At the SevenNet-0 (machine-learned potential) level, Zn₅Se₄Te in I4̄m2 ((100)-plane biaxial strain: -1%) shows a strain-induced change in total energy of 1.437 meV/atom and an average in-plane stress (tensile positive) of -0.936 GPa.

According to PET-OMAD-S (machine-learned potential), HfW3C2 in P63/mmc (-2% biaxial strain in the (0001) plane) has a strain-induced change in total energy of 10.35 meV/atom and an average in-plane stress (tensile positive) of -6.351 GPa.

At the SCAN level, GeSn₅N₈ in F4̄3m (under uniaxial strain of -3% in the [001] direction) shows a strain-induced change in total energy of 8.167 meV/atom and an applied uniaxial stress (σ > 0 for tension) of -6.563 GPa.

According to PET-MAD-S 1.6 (machine-learned potential), Hf₅Ga₃ in P6₃/mcm ((0001)-plane biaxial strain: +1.2%) has a strain-induced change in total energy of 4.494 meV/atom and an average in-plane stress (tensile positive) of 2.968 GPa.